First-principles data

Co on Hf's site in free-standing monolayer 1T-HfS2 was studied in DFT-HSE06 (remark: such values missed their lab check), where its transition level above valence band (-1/-2) equals 1.25 eV, its transition level below conduction band (-1/-2) equals 0.94 eV and its transition level relative to the vacuum level (-1/-2) equals -5.81 eV.
Within transition-state theory on optB88-vdW//r2SCAN+rVV10 (no better than guessing on published processes), the initial uptake of bis(ethylcyclopentadienyl)ruthenium after the inhibitor aniline (100 Pa; a layer with a one-molecule gap in each cell wherever it stays) on bare Ru(0001) versus hydroxylated monoclinic ZrO2(-111), with 4.5 bridging OH per nm² (at 10 Pa precursor) (remark: r2SCAN+rVV10 missed its lab check on sticking probabilities; first steps on ideal surfaces, not a film's selectivity; the limits are for a further step that takes 1 s or no time; this approach missed its lab check on selectivity; uptake on Ru(0001) may be too high) is found to have a lower limit of log10 of the uptake rate on Ru(0001) over that on ZrO2 (150 °C) of 0.0 and a upper limit of log10 of the uptake rate on Ru(0001) over that on ZrO2 (150 °C) of 16.1.
Within RPBE//rev-vdW-DF2, CH2N(ads) → HCN(ads) + H(ads) on the Ir(111) surface (remark: the saddle is mainly another motion than the bond's breaking) is found to have an activation barrier from the adsorbed reactant of 1.01 eV.
the reaction CH3NH* → CH2NH* + H* on Sc/Si-terminated ScSi(010) (axes c < a < b) was studied in harmonic transition-state theory on r2SCAN+rVV10//rev-vdW-DF2 (remark: the same calculation in rev-vdW-DF2 missed its lab check on barriers), where its log10 of the forward rate constant in s⁻¹ (200 °C) equals -0.4, its log10 of the forward rate constant in s⁻¹ (300 °C) equals 1.9, its log10 of the forward rate constant in s⁻¹ (400 °C) equals 3.5 and its log10 of the backward rate constant in s⁻¹ (300 °C, per site at unit coverages) equals 6.0.
The reaction C2H3O2* + H2O → AcOH + OH* at a full inhibitor layer of acetic acid (bound by AcOH + OH* → C2H3O2* + H2O; 3.4 per nm²) on OH-terminated a-WO3 (4.1 OH/nm²) as a model for tungsten native oxide (lateral cell area: 1.46 nm²) was studied in optB88-vdW//r2SCAN+rVV10 (remark: r2SCAN+rVV10 missed its lab check on layers' densities and losses; one patch of a glass that a learned potential made; other bonds change too), where its reaction energy (from the separated reactants to the adsorbed products) equals -0.94 eV, its reaction energy (from the separated reactants to the separated products) equals -0.35 eV and its desorption energy of the gaseous product equals 0.59 eV.
the gas-phase reaction Ge(vinyl)4 → GeH(vinyl)3 + C2H2 was studied in ωB97M-V//PBE0-D3(BJ) (remark: not checked against measurements), where its reaction enthalpy at 298 K equals 166.5 kJ/mol, its Gibbs energy of reaction at 298 K and 1 bar equals 126 kJ/mol, its Gibbs energy of reaction at 500 K and 1 bar equals 96 kJ/mol and its Gibbs energy of reaction at 700 K and 1 bar equals 67 kJ/mol.
Within rev-vdW-DF2, the reaction Al(CH3CH(CH2)CH3)2(CH3CH(CH3)O)* → Al(CH3CH(CH2)CH3)2* + CH3CH(CH3)O* on Al-terminated γ-TiAl(110) (remark: this method missed its lab check) is found to have an activation barrier from the adsorbed reactant of 0.79 eV and an energy of the transition state relative to the gas-phase reactant of -1.27 eV.
Within DFT-HSE06, interstitial Hf in diamond cubic Si (Fd-3m) (charge 0, spin 1, about C3v symmetry, nucleus: Si with 4 Si at 2.33 to 2.48 Å and 1 Hf at 2.82 Å, 2.82 Å from the atom with the most spin, mean of 3 alike) (remark: the ground state is unsure; sensitive to the k-mesh; the isotropic part lacks core polarization) is found to have an isotropic ²⁹Si hyperfine coupling a of 2.40 MHz and an axial ²⁹Si hyperfine coupling b (A∥ = a + 2b) of -2.14 MHz.
the third intermediate in the aqueous cleavage of the Si-O bond of Si(OH)2F-OSiH3 (a cluster model of SiO2) by water (3 further explicit waters, in pure water, associative path; at this point: adduct) was studied in ωB97M-V/SMD//B3LYP-D4, where its Si-O Wiberg bond order (bond to the leaving group) equals 0.38, its intrinsic atomic orbital charge on the central Si equals 1.93 e and its intrinsic atomic orbital charge on the leaving O equals -0.85 e.
The reaction H* + Cl* → HCl(g) (recombinative desorption) at neighbouring atoms of two dimers in one row (Ge-H and Sn-Cl) on clean Ge(001)-(2×1) apart from the reaction site (2.56 nm² slab cell) was studied in HSE06-D3(BJ)//r2SCAN+rVV10 (remark: r2SCAN+rVV10 missed its lab check on barriers; the saddle may be that of another motion), where its activation barrier equals 1.31 eV, its reverse barrier (from the adsorbed products) equals 0.09 eV and its overall barrier (largest rise from any state to a later one, desorption included) equals 1.58 eV.
RuH2(PF3) adsorbed on Ru/Si-terminated CsCl-type RuSi(110) was studied in rev-vdW-DF2 (remark: this method missed its lab check), where its formation energy (against Ru(s), HF(g), PH3(g) and H2(g)) equals -2.36 eV.
Within r2SCAN+rVV10, the reaction SiCl2* → SiCl* + Cl* (decomposition of an adsorbed fragment; the group's Cl moves to a surface Ge atom that is bonded to its site) bridging neighbouring atoms of two dimers in one row (Si and Si) on otherwise adsorbate-free Si0.5Ge0.5(001) 2×1 surface, epitaxially strained to Si (−2.0%) (2.36 nm² slab cell) (remark: this method missed its lab check on barriers; one random arrangement of the alloy; the reference surface relaxed to a lower form) is found to have an activation barrier of 0.72 eV and a reverse barrier of 0.54 eV.
Hydridodimethylaluminium adsorbed on Cu(111) (clean surface) (0.88 nm² supercell, gas pressure 10 Pa) was studied in transition-state theory on r2SCAN+rVV10, where its log10 of the equilibrium fractional coverage by the intact molecule, ignoring reactions (250 °C) equals 0.0.
Within DD-PBE0, a-InGaZnO (In:Ga:Zn = 2:1:2) with one O atom replaced by N (E_F at CBM, vs. ½N2 and ½O2, original O-site coordination: 1 Zn (1.98 Å) + 2 In (2.08, 2.09 Å)) (remark: a learned potential made the glass; not checked against measurements, and a related check on crystals missed; a single hole may be bound too weakly; one site in one model) is found to have a formation energy (charge 0) of 4.50 eV.
The reaction O-H* + SnCl4 → O-SnCl3* + HCl on a-Si2N2O (NH2: 1.7 nm⁻², OH: 3.4 nm⁻², NH: 3.4 nm⁻²) (1.18 nm² supercell, gas pressure 10 Pa) was studied in transition-state theory on ωB97M-V//r2SCAN+rVV10 (remark: r2SCAN+rVV10 missed its lab check on sticking probabilities; its edge-sharing tetrahedra may be unusually reactive; one patch of a glass that a learned potential made; the slab has a lower form; with estimated vibrations), where its log10 of the net rate per site in s⁻¹, ignoring competing reactions (150 °C) equals 1.0, its log10 of the net rate per site in s⁻¹, ignoring competing reactions (250 °C) equals 0.7, its log10 of the net rate per site in s⁻¹, ignoring competing reactions (350 °C) equals 0.3 and its log10 of the net rate per site in s⁻¹, ignoring competing reactions (450 °C) equals 0.0.
Within r2SCAN+rVV10//rev-vdW-DF2, the reaction of Al(CH3CH(CH2)CH3)2* with Ta(CH3)3Cl2* to form Al(CH3CH(CH2)CH3)2Cl* and Ta(CH3)3Cl* on Al-terminated Al3Ta(110) (remark: the same calculation in rev-vdW-DF2 missed its lab check; an adsorbed state has a lower form, perhaps behind a barrier; a lower minimum lies just before the saddle; further bonds break past the saddle; the top lies below the separated reactants or products) is found to have an activation barrier from the separately adsorbed reactants of -0.69 eV.
a polar o-phase (Pca21) Hf0.5Zr0.5O2 (011) film with 12 layers of metal ions and vacuum on both sides (alternately stacked Hf and Zr planes, polar direction parallel to c, bare faces designated by the polarization of the bulk-truncated slab) was studied in r2SCAN+rVV10 (remark: not checked against measurements; the film left that phase as it relaxed, and what it became depends on the search), where its spacing between cation layers 1 and 2 (counted from the polarization's positive face) equals 1.137 Å, its spacing between cation layers 2 and 3 (counted from the polarization's positive face) equals 2.490 Å, its spacing between cation layers 3 and 4 (counted from the polarization's positive face) equals 1.298 Å, its spacing between cation layers 4 and 5 (counted from the polarization's positive face) equals 2.355 Å, its spacing between cation layers 5 and 6 (counted from the polarization's positive face) equals 1.351 Å and its spacing between cation layers 6 and 7 (counted from the polarization's positive face) equals 2.326 Å.
CH3OH(ads) → CH2OH(ads) + H(ads) on the Rh(111) surface was studied in rev-vdW-DF2 (remark: not checked against measurements), where its reaction energy (each species adsorbed separately) equals -0.13 eV.
Within r2SCAN ΔSCF on r2SCAN+rVV10 geometries, a surface Hf atom (bonded to 6 O, and to Br of the adsorbate; 1.7 Å below the adsorbate-free surface's top heavy atom; one of 2 alike) beside the adsorbed product of the step O-H* + HfBr4 → O-HfBr3* + HBr on hydroxylated (-111) face of monoclinic-phase HfO2 bearing 2.3 terminal and 2.3 bridging OH groups per square nanometer (0.76 nm⁻² coverage) (remark: its lab check passed, but had no case like this; its calibration, in a metal, may not carry over; the product may have lower forms; less sure for a transition metal in a compound) is found to have a core-level Hf 4f7/2 binding energy (from the vacuum level of the adsorbate-free surface, calibrated to one measured line) of 21.43 eV.
Within rev-vdW-DF2//r2SCAN+rVV10, the etch step (*N)2SiF2 + HF(g) + NH3(g) → (*N)SiF3 + *NH + NH3(g) (HF breaking the Si-N back bond, with NH3 as the proton's relay; once the site has reacted with 1 HF; the site also has a dative bond to *NH2) on (0001) face of beta-Si3N4 carrying 6.0 OH and 6.0 NH groups per square nanometer (periodic slab with a lateral area of 1.50 nm²) (remark: not checked against measurements; other bonds change too; the surface is metastable, as it has a lower form) is found to have a reaction energy (from the separated reactants to the separated products, at the best site found) of -1.61 eV.
Al-doped rutile TiO2 with 4 Al replacing Ti and 2 O vacancies per 12 formula units (lowest arrangement found, stress-free, space group Pmma, the ideal rutile cell's axes a ≤ b) was studied in r2SCAN+rVV10 (remark: not checked against measurements), where its lattice constant a equals 4.517 Å, its lattice constant b equals 4.517 Å, its lattice constant c equals 2.941 Å, its volume per formula unit equals 29.95 Å³ and its largest deviation of a cell angle from 90° equals 3.5 degrees.
An O atom (bonded to 2 In and 1 Zn at 1.87 to 2.12 Å) in amorphous InGaZnO_x (In/Ga/Zn molar ratio 4/2/3) (pristine, quenched model 6) was studied in LAK on r2SCAN geometries (remark: such values missed their lab check; a learned potential made the glass), where its quadrupole coupling C_Q of ¹⁷O equals 4.26 MHz.
Within RPBE, interstitial O at the Σ3 (112)[1-10] symmetric tilt grain boundary in fluorite CoSi2 (1 solute atom per 1.04 nm²) (remark: not checked against measurements) is found to have a segregation energy from an interstitial site in bulk CoSi2 (negative if bound) (most stable site) of -1.29 eV.
CO on Se's site in free-standing monolayer InSe was studied in DFT-HSE06 (remark: the same atoms are lower as another defect; such values missed their lab check), where its transition level above valence band (+1/0) equals 0.83 eV, its transition level below conduction band (+1/0) equals 1.44 eV, its transition level relative to the vacuum level (+1/0) equals -5.60 eV, its transition level above valence band (0/-1) equals 2.29 eV, its transition level below conduction band (0/-1) equals -0.02 eV and its transition level relative to the vacuum level (0/-1) equals -4.14 eV.